Computed values

α-quartz SiO2 (space group P3221) by PBE0@PBE -> calculated band gap 8.3 eV; vs experiment: band gap = 9.0 eV (quartz, approximate)
CoFe (space group P6̄m2), uniaxial strain ∥ [0001]: +2%, transverse dimensions constant by GGA-PBE (remark: doubtful) -> calculated band gap 0.0 eV; vs experiment: unstrained CoFe (phase not stated): band gap = 0 eV (metallic, no gap)
SnAl2HfO6 (space group P4/mmm), at 2 GPa by HSE06@PBE -> calculated band gap 2.8 eV
cubic strontium stannate by GLLB-SC -> calculated band gap 3.1 eV; vs experiment: SrSnO3 (Pnma): band gap = 4.16 eV